Simulation summary

PdGa8Ge3Br32 [C2/m]; rev-vdW-DF2; volume 32 Å³ per atom
Ga2Ti [I41/amd]; r²SCAN; density 6.74 g/cm³; energy above competing phases -25 meV/atom; cohesive energy 3.94 eV/atom; states at Fermi level 0.31 per eV per atom
HgAuK2 [P21/m]; r²SCAN; calculated band gap 0.0 eV
V2SiC [P63/mmc], neutral Va_Si; r²SCAN; change of the net moment by a vacancy 0.00 μB
GaIn31Se32S16 [Cm]; HSEsol; volume 33 Å³ per atom
Mg3Zr5 [Pmm2]; r²SCAN; calculated band gap 0.0 eV
CsCl-type AlFe, NSP calculation; r²SCAN; density 5.99 g/cm³; cohesive energy 4.20 eV/atom; states at Fermi level 1.362 per eV per atom; vs experiment: AlFe (Pm-3m): density 5.56 g/cm³
Ni4HfP2 [P42/mnm], (211) slab, NSP calculation; r²SCAN; surface energy 1.8 J/m²